First-principles data

We ran r2SCAN on HSE06 geometries on C on Al's site next to interstitial O in alpha-Al2O3 in R-3c (charge 0, spin 1/2, about C1 symmetry, nucleus: O with 3 Al at 1.82 to 1.88 Å and 1 O at 1.84 Å, with the most spin) (remark: this charge is never the stable one) and found that its ¹⁷O quadrupolar coupling constant CQ is -7.20 MHz and its net unpaired spin inside the atomic Voronoi polyhedron is 0.555 electrons.
When a N-on-O substitution (N_{O}) in monoclinic zirconium(IV) oxide in P2_1/c (charge +2, spin 1/2, on the O site with 3 Zr at a mean 2.09 Å, about C1 symmetry, nucleus: O with 3 Zr at 2.06 to 2.13 Å, 2.72 Å from the atom with the most spin) is calculated with r2SCAN on HSE06 geometries, the ¹⁷O quadrupolar coupling constant CQ is -0.77 MHz and the net unpaired spin inside the atomic Voronoi polyhedron is 0.029 electrons.
We ran r2SCAN on HSE06 geometries on Ti on Hf's site next to a vacancy of O in monoclinic HfO2 in P21/c (charge +1, spin 1/2, on the O site with 3 Hf at a mean 2.08 Å, about C1 symmetry, nucleus: O with 1 Ti at 2.02 Å and 3 Hf at 2.14 to 2.23 Å, 2.02 Å from the atom with the most spin) and found that its ¹⁷O quadrupolar coupling constant CQ is -0.78 MHz and its net unpaired spin inside the atomic Voronoi polyhedron is 0.017 electrons.
When a Mg vacancy (V_{Mg}) in magnesium monoxide (MgO) in Fm-3m (charge +1, spin 3/2, about C2v symmetry, nucleus: O with 6 Mg at 2.07 to 2.14 Å, 2.94 Å from the atom with the most spin, mean of 8 alike) is calculated with r2SCAN on HSE06 geometries (remark: HSE06, which gave the structure, may spread the hole too far), the ¹⁷O quadrupolar coupling constant CQ is -0.68 MHz and the net unpaired spin inside the atomic Voronoi polyhedron is 0.036 electrons.
When a Sn-on-Zn substitution (Sn_{Zn}) in wurtzite zinc monoxide (charge +1, spin 1/2, about C3v symmetry, nucleus: O with 1 Sn at 2.02 Å and 3 Zn at 2.04 Å, 2.02 Å from the atom with the most spin, mean of 4 alike) is calculated with r2SCAN on HSE06 geometries (remark: probably depends on the cell's size), the ¹⁷O quadrupolar coupling constant CQ is -2.90 MHz and the net unpaired spin inside the atomic Voronoi polyhedron is 0.060 electrons.
When the Ge–H complex (Ge_{Si}–H_{i}) in alpha-quartz silicon(IV) oxide (charge 0, spin 1/2, about C1 symmetry, nucleus: O with 2 Si at 1.61 to 1.62 Å, 2.79 Å from the atom with the most spin) is calculated with r2SCAN on HSE06 geometries (remark: this charge is never the stable one), the ¹⁷O quadrupolar coupling constant CQ is -5.23 MHz and the net unpaired spin inside the atomic Voronoi polyhedron is 0.084 electrons.
When a F-on-O substitution (F_{O}) in α-quartz germanium(IV) oxide in P3_121 (charge 0, spin 1/2, about C1 symmetry, nucleus: O with 2 Ge at 1.74 to 1.78 Å, 1.78 Å from the atom with the most spin) is calculated with r2SCAN on HSE06 geometries (remark: this charge is never the stable one), the ¹⁷O quadrupolar coupling constant CQ is -6.73 MHz and the net unpaired spin inside the atomic Voronoi polyhedron is 0.114 electrons.
When the O–O complex (O_{i}–O_{i}) in hafnium zirconate (HfZrO4) in Pc (polar orthorhombic phase, Hf and Zr in alternate (001) planes, charge -1, spin 1/2, about C1 symmetry, nucleus: O with 1 O at 2.01 Å, 2 Hf at 2.06 to 2.46 Å and 1 Zr at 2.10 Å, part of the defect and with the most spin) is calculated with r2SCAN on HSE06 geometries (remark: this charge is never the stable one), the ¹⁷O quadrupolar coupling constant CQ is -7.66 MHz and the net unpaired spin inside the atomic Voronoi polyhedron is 0.520 electrons.